Simulation summary

| Compound | Method | Volume added by the dopant [Å³] | Energy left once the dopant is taken out [eV] | Volume change left once the dopant is taken out, in size [Å³] |
|---|---|---|---|---|
| B for Si in plane 2 (site 4, with 3 Ti and 3 Si as neighbours) at a contact of amorphous Ti0.50Si0.50 on Si, sample 14 | DFT (r2SCAN) | -10.5 | 0.00040 | 0.31 |
| Sb substituting for Si in atomic layer 2 of the interface between amorphous Co0.50Si0.50 and Si (site 4, coordinated by 1 Co and 4 Si, sample 2) | DFT (r2SCAN) | 9.53 | 0.00021 | 0.099 |
| P-on-Si substitution with 1 Ti, 2 Ge and 2 Si neighbours at the a-Ti0.62(Si,Ge)0.38-on-Si0.5Ge0.5 contact (layer 2, site 3, sample 2) | DFT (r2SCAN) | 6.84 | 0.00048 | 0.33 |
| Se for Si in plane 3 (site 2, with 1 Ge and 3 Si as neighbours) at a contact of amorphous Ti0.33(Si,Ge)0.67 on Si0.5Ge0.5, sample 4 | DFT (r2SCAN) | 12.4 | 0.0012 | 0.12 |